WC predicts that Rb₂Se [P6₃/mmc] (at 0.5 GPa) has a mean electron mass of 0.23 electron masses.

DFT-LDA predicts that InAuO [Cmme] has a density of states within about 0.4 eV of the Fermi level of 0.144 states/eV per atom.

DFT-LDA gives AlN (-0.8% biaxial strain in the (0001) plane) a calculated band gap of 4.6 eV. Experimentally, unstrained AlN (wurtzite, P63mc) has a band gap of 6.2 eV (298 K).

r2SCAN meta-GGA gives ordered PbSe₀.₅Te₀.₅ [P4mm] (+1% uniaxial strain along [001]) (remark: without LO-TO splitting) a top optical phonon of 110 cm⁻¹.

PET-OMAD-S (machine-learned potential) predicts that SrGaSb [R3] has a volume of 30 Å³ per atom.

DFT (PBEsol) gives Pd3Ni3Cd2N2 [P4mm] a volume of 13 Å³ per atom.

DFT-LDA gives Hf2ZrSiO8 [Amm2] (on the lattice of Hf2ZrTiO8) a calculated band gap of 3.2 eV.

revPBE predicts that Sc₂In₂BN₅ [R3m] (remark: doubtful: it includes the strain energy of another functional's geometry) has an energy of formation of -0.3 eV per atom.

DFT-LDA predicts that ordered W₀.₅Mo₁.₅N [C2/m] (+1% biaxial strain in the (010) plane) has a density of states within about 0.4 eV of the Fermi level of 0.568 states/eV per atom, an energy relative to the unstrained cell of 4.258 meV/atom and a mean in-plane stress, positive in tension of 6.002 GPa.

r2SCAN meta-GGA gives ordered Sn₀.₅Si₀.₅O₂ [P6̄m2] a mean electron mass of 0.58 electron masses.

PBE+D3(BJ) predicts that WMoSSe3 [Cm] (-0.8% biaxial strain in the (100) plane) (remark: doubtful) has a mean electron mass of 0.50 electron masses.

r2SCAN meta-GGA predicts that Pb2ZrTiO6 [I4/m] has a hole mass (harmonic mean over directions) of 0.684 m_e.

DFT (PBEsol) predicts that HfWO5 [C2] (+2.4% biaxial strain in the (100) plane) has an energy relative to the unstrained cell of 10.51 meV/atom and a mean in-plane stress, positive in tension of 5.944 GPa.

DFT (PBEsol) predicts that LiAg₃O₂ [Ibam] (+2.25% biaxial strain in the (001) plane, other dimensions held) has a calculated smallest direct gap of 0.745 eV.

rVV10 gives AlB₂N₃ [R32] a volume of 10 Å³ per atom.

SCAN gives CoMnSb [I4̄m2] (remark: not the ground state) a net moment of 0.0 μB per atom. In the lab, CoMnSb (Fm-3m superstructure of C1b) shows a saturation moment per atom of 1.27 μB (stoichiometric bulk sample).

WC gives NaAg₄Br₅ [C2/m] (+2.4% biaxial strain in the (001) plane, other dimensions held) (remark: doubtful) a hole mass (harmonic mean over directions) of 0.700 m_e.

r2SCAN meta-GGA gives NbMoN₂ [P6̄m2] (+6.75% shear strain between [0001] and [1-100]) a mean distance to the nearest neighbour of 2.141 Å, a shortest distance from Nb to its first shell of neighbours of 2.153 Å and a longest distance from Nb to its first shell of neighbours of 2.306 Å.

PET-OMAD-S (machine-learned potential) gives Sr₂HfNbO₆ [P4/mmm] (+2.25% uniaxial strain along [110], other dimensions held) an energy relative to the unstrained cell of 6.849 meV/atom and a uniaxial stress, positive in tension of 7.051 GPa.

DFT (PBE) gives TiNbO₄ [I4̄m2] (-0.8% biaxial strain in the (001) plane) a volume of 13 Å³ per atom.

DFT (PBEsol) predicts that B11 TiCu (at 12 GPa) has a change in volume of -6.848 %.

PET-OMat-S+D3(BJ) (machine-learned potential) gives Cd4Al6O12S [I-43m] (-2% uniaxial strain along [111]) an energy relative to the unstrained cell of 1.831 meV/atom and a uniaxial stress, positive in tension of -1.872 GPa.

GFN1-xTB (tight binding) predicts that wurtzite AlP [P6₃mc] has a bulk modulus of 69 GPa. In experiments on AlP (F-43m), the bulk modulus is 95 GPa.

MACE-MPA-0+D3(BJ) (machine-learned potential) gives In₃GaSe₂S₂ [P3m1] an energy of formation of -0.6 eV per atom.

DFT (PBE) gives wurtzite ZnSe [P6₃mc] a calculated smallest direct gap of 1.202 eV. As measured, it has a band gap of 2.8 eV (wurtzite).

LAK predicts that Si₆GeC₅ [P31m] (+3% uniaxial strain along [11-20]) has a hole mass (harmonic mean over directions) of 0.518 m_e.

DFT-LDA predicts that Ag₆ZnTl [P4/mmm] (remark: doubtful: it includes the strain energy of another functional's geometry) has an energy of formation of 0.1 eV per atom.

DFT (PBEsol) gives SnZnO₂ [P3m1] (remark: doubtful: the cell is unstable against strain in DFT) an elastic constant C11 of 130.5 GPa, an elastic constant C12 of 63.88 GPa, an elastic constant C13 of 14.21 GPa, an elastic constant C33 of 44.68 GPa and an elastic constant C44 of -23.46 GPa.

PBE+D3(BJ) predicts that In2Ga6TeSe7 [P3m1] (+5.4% shear strain between [1-100] and [0001]) has a calculated band gap of 0.4 eV.

DFT (PBE) gives IrCoNiSi₆ [I4mm] (at 6 GPa) a density of states within about 0.2 eV of the Fermi level of 0.295 states/eV per atom.

DFT (PBEsol) gives BaPb₂As₂O₈ [P1] (+2% biaxial strain in the (010) plane, other dimensions held) a mean electron mass of 0.51 electron masses.

DFT-LDA gives TiMo₇ [C2/m] a lattice constant a of 5.396 Å, a lattice constant b of 8.799 Å, a lattice constant c of 5.372 Å, a density of 9.937 g/cm³, a mean distance to the nearest neighbour of 2.677 Å and a β of the conventional cell of 109.5 °.